Simulation summary

AlP (aluminium phosphide) (No. 187), pressurized to 2 GPa
functional: LDA (VWN)
remark: doubtful: it includes the strain energy of another functional's geometry
enthalpy difference with respect to the P63/mmc structure: -233.1 meV atom⁻¹

RbI (P63/mmc), at 1 GPa, started as wurtzite
functional: GGA-PBEsol
enthalpy difference with respect to the P63/mmc structure: 101.3 meV atom⁻¹

NaS (disodium disulfide) (No. 189), pressurized to 6 GPa
functional: PET-OMat-S (machine-learned potential)
enthalpy difference with respect to the P63/mmc structure: 23.43 meV atom⁻¹

rock-salt GaN (Fm-3m), at 10 GPa
functional: DFT-LDA
enthalpy difference with respect to the P63/mmc structure: 95.98 meV atom⁻¹
modulus of rigidity (Hill average): 185.9 GPa
polycrystalline Young's modulus (Hill): 459.3 GPa
observed: GaN (P63mc) at ambient pressure: Young's modulus 294 GPa; GaN (hexagonal, P63mc) at ambient pressure: shear modulus 121 GPa (Voigt average of measured single-crystal stiffnesses)

GaP (gallium(III) phosphide) (No. 187), pressurized to 1.5 GPa
functional: r2SCAN+rVV10
enthalpy difference with respect to the P63/mmc structure: -38.08 meV atom⁻¹

HfN (hafnium mononitride) (No. 194), at 5 GPa, starting from the NiAs-type structure
functional: PET-MAD-S 1.6 (machine-learned potential)
enthalpy difference with respect to the P63/mmc structure: 367.9 meV atom⁻¹